Computed values

HSE06 run on α-Al2O3 (space group R-3c), Zr on Al's site next to interstitial H, charge -1, spin 1/2, about C1 symmetry, nucleus: O with 4 Al at 1.85 to 1.99 Å, 3.21 Å from the atom with the most spin finished: net p spin on the atom (in its PAW sphere) = 0.003 electrons
ωB97M-V/C-PCM//B3LYP-D4 run on HF-mediated cleavage, with HCl, of the Si–N bond in the SiO_xN_y cluster Si(OSiH₃)₃–NHSiH₃ in aqueous solution, 1 M pre-complexed etchant, +3 explicit H2O, associative route (remark: this method missed its lab check) finished: Gibbs energy of the reactant complex relative to the separated reactants (25 °C) = 17.3 kJ/mol, Gibbs energy of the first transition state relative to the separated reactants (Si-F forms and 2 H transfers, 25 °C) = 32.4 kJ/mol, Gibbs energy of the intermediate relative to the separated reactants (adduct, 25 °C) = -1.4 kJ/mol, Gibbs energy of the second transition state relative to the separated reactants (Si-N breaks, 25 °C) = 13.4 kJ/mol, Gibbs energy of the product complex relative to the separated reactants (25 °C) = -58.1 kJ/mol
B2GP-PLYP-D3(BJ)//ωB97X-D3(BJ) run on the gas-phase ion-pair formation e⁻ + Se(NH2)(NEt2) → Se(NEt2)⁺ + NH2⁻ + e⁻ (remark: not checked against measurements) finished: thermochemical threshold energy at 0 K = 8.87 eV
binary-encounter-Bethe (BEB) theory on Hartree-Fock orbitals with an ωB97M-V threshold run on gaseous SiH3(Me-amd), name: (N,N'-dimethylacetamidinato)silane (remark: this method missed its lab check) finished: peak total electron-impact ionization cross section = 18.0 Å²
r2SCAN run on La substituting for Hf at the (-111) twin boundary in monoclinic HfO2, charge -1, one solute atom per 1.32 nm² (remark: not checked against measurements; no finite-size charge correction; the two grains differ in potential) finished: segregation energy from a substitutional site in bulk HfO2 (negative if bound) (most stable site) = -1.26 eV
rev-vdW-DF2 run on bare Mo(110), band of the symmetric Mo-O stretch of OH bonded to three Mo (one mode per cell) at the reacting site after the step H2O → OH* + H* (H2O dissociates at a bond to H), 1.1 nm² cell (remark: the product may have lower forms) finished: mean length of the stretching bonds = 2.180 Å
optB88-vdW//rev-vdW-DF2 run on Pt(CO)* → Pt* + CO* on the Si-terminated PtSi(011) surface (b < a < c setting) with 15.8 Si nm⁻² preadsorbed, A = 1.58 nm² (remark: the same calculation in rev-vdW-DF2 missed its lab check on clean surfaces' barriers; the search may have missed a lower arrangement of the layer) finished: energy of the transition state less that on the clean surface, both relative to the gas = -0.97 eV
RPBE//rev-vdW-DF2 run on the reaction Hf(CH3O)* + H* → Hf* + CH3OH* on Si-terminated HfSi(210) (axes b < c < a) (remark: this method puts whole depositions too far uphill) finished: reaction energy (each species adsorbed separately) = 1.42 eV
PBEsol on HSE06 geometries run on HfZrO4 (space group Pc), La on Hf's site next to N on O's site, polar orthorhombic phase, Hf and Zr in alternate (001) planes, charge +1, spin 1/2, on the O site with 2 Hf and 2 Zr at a mean 2.19 Å, about C1 symmetry, nucleus: Zr with 7 O at 2.00 to 2.38 Å and 1 N at 2.15 Å, 2.15 Å from the atom with the most spin (remark: this charge is never the stable one; the isotropic part lacks core polarization) finished: axial ⁹¹Zr hyperfine coupling b (A∥ = a + 2b) = -0.47 MHz
B3LYP-D4/C-PCM run on cleavage of the Si–O bond in Si(OH)₃-OH by OH⁻ in aqueous solution, cluster-continuum, 1 added explicit waters, etchant at 1 M, addition–elimination via an adduct (remark: this method missed its lab check; with so few waters the barrier may be far off) finished: Gibbs energy rise at 25 °C (between the two points that set ωB97M-V's barrier) = 61.8 kJ/mol
harmonic transition-state theory on r2SCAN+rVV10//rev-vdW-DF2 run on reaction SiCH₃(a) → CH₃(a) + Si(a) on Mo₅Si₃(110) (Si termination) (remark: the same calculation in rev-vdW-DF2 missed its lab check on barriers; a much lower path may exist) finished: log10 of the forward rate constant in s⁻¹ (200 °C) = -4.6, log10 of the forward rate constant in s⁻¹ (300 °C) = -1.7, log10 of the forward rate constant in s⁻¹ (400 °C) = 0.4, log10 of the backward rate constant in s⁻¹ (300 °C, per site at unit coverages) = 4.1
r2SCAN+rVV10 run on low-cristobalite SiO₂(101) (single-silanol coverage: 4.9 nm⁻²), loss peak (mostly the O-H stretch of hydrogen-bonded OH bonded to La and Si; the lower in wavenumber of 2 such) in the infrared difference spectrum (after less before, reacting groups only, field normal to the surface, 20 cm-1 line width) of the step La-O-H* + Hf(NMe2)4 → La-O-Hf(NMe2)3* + HNMe2 (earlier: LaCp3 binds at O-H and loses Cp as CpH, then H2O replaces the grafted group's Cp with OH, releasing CpH (twice)), simulation cell of 1.6 nm² (remark: not checked against measurements; other bonds also changed, which the equation doesn't show; the product may have lower forms) finished: infrared intensity lost (per cell, as that of one line of the same height) = 340 km/mol
LAK on r2SCAN geometries run on In-Zn-O in the amorphous phase (In:Zn at. ratio 1:2), O atom (bonded to 1 In and 2 Zn; 2.87 Å from the defect) at an O vacancy with one H 2.9 Å away (charge -1; as H on metal; the missing O was bonded to 1 In and 3 Zn; the metals nearest to the vacant site are Zn at 1.5 Å, Zn at 1.6 Å, Zn at 1.9 Å, In at 2.7 Å and In at 2.9 Å) (remark: such values missed their lab check; a learned potential made the glass; metals trap two of the electrons, and in HSE06 such forms are almost never as stable as charge +1) finished: quadrupole coupling C_Q of ¹⁷O = 4.12 MHz
HSE06 run on interstitial O near the interface of SiO₂ on the polar faces of 4H-SiC, 0.6 Å into the amorphous SiO2 from interface 2, the C face, (000-1), of 4H-SiC against SiO2, bonded to 1 C + 2 Si at charge +2, bonded to 2 Si at charge -2 (remark: one site in one model; one charge is only metastable; this method missed its lab check; includes rebonding) finished: vertical level above valence band of 4H-SiC (charge +1 to 0) = 1.35 eV, relaxation energy after the vertical transition (charge +1 to 0) = 2.28 eV, mass-weighted displacement ΔQ between the charge states (+1/0) = 12.6 amu^½ Å
HSE06 on r2SCAN geometries run on amorphous Ga-Zn oxide (Ga:Zn = 1:2), O atom (bonded to 1 Ga and 3 Zn at 1.85 to 2.13 Å), defect-free, quenched sample 5 (remark: such values missed their lab check; a learned potential made the glass; the sign means little, as η is near 1) finished: quadrupole coupling C_Q of ¹⁷O = 2.82 MHz
PBEsol ΔSCF on HSE06 geometries run on amorphous ZrO2 on amorphous Al2O3, Zr atom (bonded to 6 O at 2.08 to 2.22 Å and 1 H at 2.15 Å; bonded to the added H; 4.8 Å into the amorphous ZrO2 from the interface) at interstitial H (charge -1; 4.0 Å into the amorphous ZrO2 from the interface) in a stack (remark: atoms' shifts narrowly missed their lab check; one small model of the interface; includes a wider rearrangement of the stack) finished: core-level Zr 3d binding-energy shift (relative to the mean line inside the amorphous ZrO2 without the defect) = -0.21 eV, initial-state part of the Zr 3d shift (relative to the mean line inside the amorphous ZrO2 without the defect) = -0.11 eV, final-state (screening) part of the Zr 3d shift (relative to the mean line inside the amorphous ZrO2 without the defect) = -0.10 eV
r2SCAN on r2SCAN+rVV10 geometries run on hydroxylated β-Ga2O3(010), with 5.8 terminal OH and 5.8 bridging OH per nm², Ti atom (in C9H21O3Ti; bonded to 3 O, and to 3 O of the surface) of the adsorbed product of the step O-H* + Ti(OiPr)4 → O-Ti(OiPr)3* + iPrOH, coverage 0.73 per nm² (remark: the product may have lower forms) finished: Bader charge of Ti (ground state) = 2.31 e, Bader charge of Ti (with the core hole, counting its charge) = 2.08 e, adsorbate's gain of Bader electrons with the core hole (which overstates the charge transfer) = 0.46
HSE06-D3(BJ)//r2SCAN+rVV10 run on YF3(010) with one added YF3 unit, reaction Y(CH3)2* + F* + CH4(g) → Y(CH3)3* + HF(g) at the added Y atom (originally bonded to 6 F), 1.66 nm² cell (remark: not checked against measurements) finished: reaction energy of the ligand's uptake = 3.12 eV
harmonic transition-state theory on optB88-vdW//rev-vdW-DF2 run on reaction Sc(N(CH3)2)3* → Sc(N(CH3)2)2* + N(CH3)2* on Al/Sc-terminated Al3Sc(111) precovered with 10.3 Sc per nm², A = 2.03 nm² (remark: the same calculation in rev-vdW-DF2 missed its lab check on clean surfaces' barriers; may be too fast, as any rise to the separated fragments isn't counted) finished: log10 of the forward rate constant in s⁻¹ (200 °C) = 5.5, log10 of the forward rate constant in s⁻¹ (300 °C) = 6.7, log10 of the forward rate constant in s⁻¹ (400 °C) = 7.6, log10 of the reaction probability per collision from the gas (300 °C) = 0.0
TASK run on Si dangling bond (backed by two N and one O) with added O near the interface of Si4O5N2 on Si(001), depth in a-Si₄O₅N₂ = 4.1 Å, relative to interface 1 (remark: one site in one model; one charge is only metastable; a lower structure may be missing; the passivant also bonds to other atoms; its rebonding leaves an atom further out short of a bond; the same calculation in HSE06 missed its lab check) finished: transition level above valence band of Si (+1/0) = -0.09 eV
PBEsol run on Mn_Si at the coincidence-site interface between C54 TiSi₂(001) and Ru(0001), 1 solute atom per 0.79 nm², 1:3 surface cell match, 29.9° rotation, Ru strained by 2% and 1.4%, a < b < c setting (remark: the same calculation in r2SCAN missed its lab check; an idealized interface, with no sites tried inside the Ru; the conductor would break within itself first) finished: Rice-Wang change in the work of separation per solute atom (negative if embrittling) (solute on the Ru fracture surface) = 0.70 eV
ωB97M-V/C-PCM//B3LYP-D4 run on wet-etch step in which the Ge-O bond of the SiGe oxide model Ge(OH)₃-OSiH₃ is acid-hydrolyzed with aqueous H₃O⁺, 6 added explicit waters, c(etchant) = 1 mol/L, along the associative path (remark: this method missed its lab check; probably too high, as the hydronium must stay beside the bond) finished: Gibbs energy barrier at 25 °C (largest rise from the reactants or any minimum reached first) = 49.3 kJ/mol, log10 of the Eyring rate per bond in s⁻¹ (25 °C, 1 mol/L of etchant) = 4.2
dielectric-dependent range-separated hybrid r2SCAN run on interstitial H inside the layer in free-standing monolayer 1T-PtS2 finished: most stable charge with Fermi level in mid gap = 0.00 e, highest stable charge = 1 e, lowest stable charge = -1 e
r2SCAN+rVV10 run on near-interface trivalent silicon (two Si back bonds, one O back bond), SiO₂ on Si(001), 1.2 Å into the Si from interface 1, total charge 0, reaction: Si-F + H2O → Si-OH + HF (remark: one path at one site in one model; not checked against measurements) finished: forward barrier = 1.51 eV, reverse barrier = 1.10 eV, reaction energy (final less initial state) = 0.41 eV